First-principles data

perovskite RbUO3 by DFT (r2SCAN) -> incompressibility 145 GPa
Li2SrBr4 (C2/m) by hybrid DFT (HSE06) -> computed Eg^dir 5.79 eV
Lu3Co11B4 (P6/mmm) by r²SCAN+DMFT at 600 K with a fixed double counting, paramagnetic -> Eg (DMFT, paramagnetic) 0.0 eV, maximum DMFT instantaneous local moment √⟨m_z²⟩ 1.55 μB, maximum single-axis long-lived local moment of the paramagnetic phase from DMFT 0.78 μB
CaPbZr2O6 (Pmc2_1) by r²SCANh -> computed Eg^dir 4.50 eV, calculated density 6.45 g/cc, formation energy with respect to competing phases 32 meV/atom
CuHg2AlS4 (I-42m) by the RPA on a reaction (on r²SCAN's orbitals) -> reaction energy ΔE for decomposition releasing solid S in the random-phase approximation 0.31 eV per S atom
iron uranate (FeUO4) (Pbcn) by hybrid DFT (HSE06) -> computed Eg^dir 3.21 eV
SrMg2Sb2 (P-3m1) by DFT (r2SCAN) -> calculated density 4.15 g/cc, formation energy with respect to competing phases -119 meV/atom, E_coh 3.00 eV per atom; vs measured: density = 4.2 g/cm³ (Al2CaSi2 type, X-ray density)
NaPb2S3 (105) surface (Immm) by DFT (r2SCAN) -> work function φ 4.95 eV
HfV3O9 (Ama2) by derived from the RPA on the spins' coupling (on r²SCAN+U's orbitals) (remark: too small to rank the orders) -> RPA energy of the ferromagnetic state relative to the most stable antiparallel order 0.7 meV per magnetic atom
GaAl4Sb5 (Imm2) by DFT (r2SCAN) -> computed electronic band gap 1.27 eV; vs measured: Al0.8Ga0.2Sb (alloy, F-43m): band gap = 1.49 eV (300 K, cast ingot, p-type 8.6e17 to 2.8e18 cm-3, optical)
Chevrel phase CaMo6S8 by DFT (r2SCAN) -> atomic volume 18.7 Å3/atom
La2ZnGa3 (111) surface (Fmmm) by DFT (r2SCAN) -> surface energy γ 0.96 J/m²